At the r²SCAN+rVV10 level, the reaction Si-H + H2 → Si-H + H2 of one molecule with one Si-H bond in Si-rich a-SiN:H with 13 at.% H (Si₅₂N₅₆H₁₆ model) (at one 1.48 Å bond picked as typical, with the attacked Si bonded to 1 H and 3 N, and the leaving H to 1 Si, at the transition state) (remark: the glass is a bond-switching model; other bonds change too) shows an imaginary frequency (rest of the glass fixed) of 1324 cm^-1, an interatomic distance from the attacked Si center to the leaving-group H of 1.75 Å, a distance between the attacked Si and the attacking H of the molecule of 1.68 Å, an interatomic distance between the reacting molecule's attacking H and the migrating H of 1.08 Å and a r(H···H) between the transferring and leaving atoms of 1.03 Å.
According to r²SCAN+rVV10, the reaction Si-O + H2S → Si-SH + H-O of one molecule with one Si-O bond in borophosphosilicate glass (BPSG) with 3 B and 2 P atoms per 14 Si atoms (Si₂₈B₆P₄O₇₅ cell) (at one 1.66 Å bond picked for a low transition state, with the attacked Si bonded to 4 O, and the leaving O to 1 P and 1 Si at an angle of 123° to the bond, at the transition state) (remark: the glass is a bond-switching model; other bonds change too) has an imaginary frequency (rest of the glass fixed) of 149 cm^-1, an interatomic distance from the attacked Si center to the leaving-group O of 2.87 Å, a Si(attacked)–S(molecule) distance of 2.27 Å, a distance d(S–H) between the molecule's S and the H being transferred of 1.36 Å and a distance between the leaving O and the transferred H of 2.05 Å.